Simulation summary

Y2O(CN2)2 (C2/c) by r2SCAN meta-GGA -> mass-specific isochoric heat capacity at 298 K 0.554 J g⁻¹ K⁻¹
HfP2S6 (R3) by r2SCAN+rVV10 -> mass-specific isochoric heat capacity at 298 K 0.436 J g⁻¹ K⁻¹
SrCd2As2 (P-3m1) by r2SCAN+rVV10 -> mass-specific isochoric heat capacity at 298 K 0.261 J g⁻¹ K⁻¹
Br8Ca3Na2 (C2/m, #12) by r2SCAN+rVV10 -> mass-specific isochoric heat capacity at 298 K 0.389 J g⁻¹ K⁻¹
AlCr5Se8 (F-43m, #216) by r2SCAN meta-GGA -> mass-specific isochoric heat capacity at 298 K 0.353 J g⁻¹ K⁻¹
I6PaTi (P-31m, #162) by r2SCAN+U+rVV10 -> mass-specific isochoric heat capacity at 298 K 0.188 J g⁻¹ K⁻¹
F15ScZr3 (R-3c, #167) by r2SCAN meta-GGA -> mass-specific isochoric heat capacity at 298 K 0.648 J g⁻¹ K⁻¹
cubic caesium manganese fluoride (Pm-3m, #221) by r2SCAN+U -> mass-specific isochoric heat capacity at 298 K 0.469 J g⁻¹ K⁻¹
ordered W0.5Mo0.5Te2 (P-6m2, #187) by r2SCAN+rVV10 -> mass-specific isochoric heat capacity at 298 K 0.180 J g⁻¹ K⁻¹
V2O3 (Iba2) by r2SCAN+U -> mass-specific isochoric heat capacity at 298 K 0.616 J g⁻¹ K⁻¹
Fe2KS3 (Cmcm, #63) by r2SCAN meta-GGA -> mass-specific isochoric heat capacity at 298 K 0.549 J g⁻¹ K⁻¹
MgMn5Se6 (C2/m) by r2SCAN meta-GGA -> mass-specific isochoric heat capacity at 298 K 0.373 J g⁻¹ K⁻¹
Ag2F8PdRu (P-1, #2) by r2SCAN meta-GGA -> mass-specific isochoric heat capacity at 298 K 0.448 J g⁻¹ K⁻¹
MgVF6 (P-1) by r2SCAN+U -> mass-specific isochoric heat capacity at 298 K 0.849 J g⁻¹ K⁻¹
BIT (Cc, #9) by r2SCAN meta-GGA -> mass-specific isochoric heat capacity at 298 K 0.324 J g⁻¹ K⁻¹
Cu2SeSiTe2 (Cmc2_1, #36) by r2SCAN meta-GGA -> mass-specific isochoric heat capacity at 298 K 0.288 J g⁻¹ K⁻¹